{"compound": "Dy2CuGa2O7", "space_group": "Pnnm", "method": "r2SCAN", "remark": "4f moments left out", "net magnetization [Bohr magnetons per atom]": 0.00}
{"compound": "BaYPd2", "space_group": "Pmmn", "method": "r2SCAN", "volume [Å^3/atom]": 27.0}